DFT results

co-substituted orthorhombic HfO2 (space group Pbcn, No. 60) with 6.25% Gd occupancy of the cation sites and 3.12% F occupancy of the anion sites, stress-free, one quasi-random Hf30Gd2O62F2 cell
functional: r2SCAN+rVV10
ECN of F: 2.9
average bond length lav of F: 2.200 Å